First-principles data

crystal; space group; system; functional; remark; result
LiCaSn; P-6m2; (11-20) surface, 4.9 Å film; WC; -; density of states within about 0.2 eV of the Fermi level 0.452 states/eV per atom
tetragonal SrHfO3; -; substitutional Pt impurity at the Hf site, 25% Pt; HSE06 hybrid DFT; -; "lattice constant a 5.691 Å; lattice constant c 8.192 Å"
Ag2Cr2TiSe6; P-31m; -; MACE-MPA-0 (machine-learned potential); without LO-TO splitting; highest zone-center phonon frequency 236 cm⁻¹
Co3CuAl; P2/m; -; DFT (PBEsol); -; net magnetic moment 0.7 μB per atom
ordered Hf0.25Ti0.75Zn2; P3m1; neutral Ti vacancy defect (next to 3 Hf, 1 Ti and 12 Zn), 36-atom cell, from the pure elements; PET-OMat-S (machine-learned potential); -; formation energy 2.0 eV
Ga2BAs2Sb; Imm2; -; DFT (PBEsol); -; lowest optical phonon at the zone centre (negative if imaginary) 75.82 cm⁻¹
Y2ZrCo2; Immm; -; DFT (PBEsol); -; formation energy -0.2 eV per atom
Cr2Pt6B; Fm-3m; (111)-oriented surface, 4.6 Å film; optB86b-vdW+SOC; -; "largest spin moment on one atom 3.175 μB; largest orbital moment on one atom, in size 0.137 μB"